With HSE06-D3(BJ)//r²SCAN+rVV10 with a ωB97M-V cluster correction, we obtain for the reaction Si-H* + GaMe3 → Si-GaMe2* + CH4 (ligand exchange on a hydrogen-ended surface) on Si(111) with all top-layer Si atoms singly H-terminated (cell area 1.15 nm²) (remark: not checked against measurements) an adsorption energy prior to reaction (negative values indicate binding) of -0.45 eV, an energy of the separated products relative to the separated reactants of -0.92 eV, a reaction energy from isolated reactants to adsorbed products (before desorption) of -1.07 eV and a desorption energy of the gas-phase product of 0.15 eV.

With r²SCAN+rVV10, we obtain for the etch step (*O)2SiF2 + NH3(g) → (*O)SiF2(NH2) + *OH (NH3 breaking the Si-O back bond) on α-quartz SiO2(0001) with 9.7 geminal silanols per nm² (1.44 nm² cell) (remark: not checked against measurements) a pre-reaction adsorption energy (negative = favorable) of -0.81 eV, a product energy relative to the separated reactants of 0.49 eV and an energy change on forming the product from the separated reactants at the most favourable site identified of -0.01 eV.